First-principles data

[HISS] LaScGa2 [P4/mmm], +1% uniaxial strain along [001]: lowest q = 0 optical phonon frequency ν_opt (minus sign if imaginary) = 85.71 cm⁻¹